Calculated properties

With r²SCAN, we obtain for delta-HfN a density of states at the Fermi level of 0.30 per eV per atom. With r2SCAN+U, we obtain for EuVF6 (R-3, no. 148) a CIE L* of 25, a CIE a* of 0.00, a colour coordinate b* of -2 and a CIELAB chroma of 2. With r2SCAN+rVV10 shifted to the HSE06 gap, we obtain for AlTe (Fmm2, no. 42) a refractive index n along [100] at λ = 589 nm of 3.10, a refractive index n_b at 589 nm of 2.88 and a refractive index for 589 nm light polarised parallel to the c-axis of 3.06. With r²SCAN, we obtain for Sr2Rh4InAs3 (P-4m2, no. 115) a partial DOS of Sr 4d states at E_F per eV and Sr atom of 0.31, a partial DOS of Rh 4d states at E_F per eV and Rh atom of 0.51, a partial DOS of In 5s states at E_F per eV and In atom of 0.062, a partial DOS of In 5p states at E_F per eV and In atom of 0.42, a partial DOS of As 4s states at E_F per eV and As atom of 0.018 and a partial DOS of As 4p states at E_F per eV and As atom of 0.30.